DFT results

When Fe₃NiBeSi₃ in R3, no. 146 is calculated with r2SCAN meta-GGA, the largest atomic moment is 1.55 μB, the magnetisation is 0.57 T, the size of the spin polarisation at Fermi level is 67 % and the lead of parallel spins over the best other order is 29 meV per magnetic atom.